Computed values

With a mean-field microkinetic model on RPBE//rev-vdW-DF2 (worse than guessing on published processes), we obtain for plasma-free ALD of Mo metal on Mo(321) by successive pulses of Mo(C6H6)2, O2 and H2 (doses: 10 Pa for 2 s then 100 Pa for 10 s then 100 Pa for 10 s, with 5 s purges) (remark: this model missed its lab check; every site acts as a step edge in the model; the precursor already loosens a ligand as it lands; the model has no sink for the precursor's carbon, so any that stays limits growth; saturation is unsure, as dense layers rebuild the surface; self-limited growth; the outcome rests on a by-product's vapour pressure, which is very unsure) a net growth per cycle (GPC) of Mo at 300 °C of 3.9 atoms/nm². With a mean-field microkinetic model on rev-vdW-DF2 (worse than guessing on published processes), we obtain for thermally activated ALD of MoSi2 on the silicon-terminated (10-11) plane of its hexagonal form, dosing MoI4 and then Si3H8 (doses: 10 Pa for 2 s then 100 Pa for 10 s, with 5 s purges) (remark: this model missed its lab check; growth from the precursor alone may be false; whether it grows is reversed if a metal atom can join or leave the film with one halogen; saturation is unsure, as dense layers rebuild the surface; unlimited, CVD-like growth from an endless supply of gas, with solid MoI2 favoured) a net growth per cycle (GPC) of Mo at 300 °C of 660 atoms/nm², a net growth per cycle (GPC) of Si at 300 °C of 1300 atoms/nm², a net growth per cycle (GPC) of Mo at 400 °C of 17000 atoms/nm² and a net growth per cycle (GPC) of Si at 400 °C of 32000 atoms/nm².